| formula | space group | method | proportion of κL due to wave-like phonon tunnelling at 300 K (Boltzmann equation, r2SCAN) [%] | κph anisotropy ratio (max/min, 300 K, r2SCAN-BTE) | r2SCAN BTE phonon thermal conductivity κph in the direction of poorest heat conduction at 300 K [W m⁻¹ K⁻¹] | mean relative phonon linewidth at 300 K (BTE, r2SCAN) [%] | isotropic average of the lattice thermal conductivity tensor at 300 K (Boltzmann transport, r2SCAN meta-GGA) [W m⁻¹ K⁻¹] |
|---|---|---|---|---|---|---|---|
| orthorhombic ZrCu2Tl2Te4 | C222, #21 | Boltzmann equation in r2SCAN+rVV10 | 25.39 | 1.90 | 0.20 | 6.36 | 0.31 |